{"compound": "α-AlF3(01-12) at its fivefold site", "system": "reaction Al* + CO(g) → Al(CO)* at a top Al atom (originally bonded to 5 F), 1.92 nm² cell", "method": "HSE06-D3(BJ)//r2SCAN+rVV10", "remark": "not checked against measurements", "ligand uptake energy (negative = exothermic) [eV]": -0.90}
{"compound": "Cl-terminated m-HfO2(-111) (9.2 Cl nm⁻²)", "system": "reaction Hf(hfac)2* + Cl* + Hhfac(g) → Hf(hfac)3* + HCl(g) at a top Hf atom (originally bonded to 4 O and 3 Cl), 1.31 nm² cell", "method": "ωB97M-V//r2SCAN+rVV10", "remark": "not checked against measurements; a state may be metastable; crowded by its periodic images; includes the strain of a crowded layer; may include a rearrangement of the surface", "ligand uptake energy (negative = exothermic) [eV]": -0.14}
{"compound": "amorphous HfF4", "system": "reaction Hf(CH3)2* + F* + Al(CH3)3(g) → Hf(CH3)3* + AlF(CH3)2(g) at a top Hf atom (originally bonded to 6 F), 1.39 nm² cell", "method": "ωB97M-V//r2SCAN+rVV10", "remark": "not checked against measurements; one site of one small amorphous model", "ligand uptake energy (negative = exothermic) [eV]": 0.71}
{"compound": "F-terminated α-Al2O3(0001) (15.3 F/nm²)", "system": "reaction Al* + F* + H2O(g) → Al(OH)* + HF(g) at a top Al atom (originally bonded to 3 O and 3 F), 1.37 nm² cell", "method": "rev-vdW-DF2//r2SCAN+rVV10", "remark": "not checked against measurements", "ligand uptake energy (negative = exothermic) [eV]": 0.27}
{"compound": "bare monoclinic HfO2(-111)", "system": "reaction Hf(CF3COO)* + CF3COOH(g) → Hf(CF3COO)2* + H* (on O) at a top Hf atom (originally bonded to 6 O), 1.31 nm² cell", "method": "r2SCAN+rVV10", "remark": "not checked against measurements; a state may be metastable", "ligand uptake energy (negative = exothermic) [eV]": -2.06}
{"compound": "(0001) surface of β-Si3N4 covered with 6.0 F/nm² and 6.0 NH/nm²", "system": "reaction Si* + F* + Hhfac(g) → Si(hfac)* + HF(g) at a top Si atom (originally bonded to 3 N and 1 F), 1.50 nm² cell", "method": "RPBE//r2SCAN+rVV10", "remark": "not checked against measurements", "ligand uptake energy (negative = exothermic) [eV]": 1.64}
{"compound": "ZrF4 (β polymorph), (100) surface", "system": "reaction Zr* + F* + SiCl4(g) → ZrCl* + SiFCl3(g) at a top Zr atom (originally bonded to 6 F), 1.54 nm² cell", "method": "rev-vdW-DF2//r2SCAN+rVV10", "remark": "not checked against measurements", "ligand uptake energy (negative = exothermic) [eV]": -0.21}
{"compound": "fluorinated β-Ga2O3(010), with 11.6 F per nm²", "system": "reaction Ga(NMe2)* + F* + Ga(NMe2)3(g) → Ga(NMe2)2* + GaF(NMe2)2(g) at a top Ga atom (originally bonded to 3 F and 2 O), 1.37 nm² cell", "method": "RPBE//r2SCAN+rVV10", "remark": "not checked against measurements; a state may be metastable; the surface is metastable, as it has a lower form", "ligand uptake energy (negative = exothermic) [eV]": 0.21}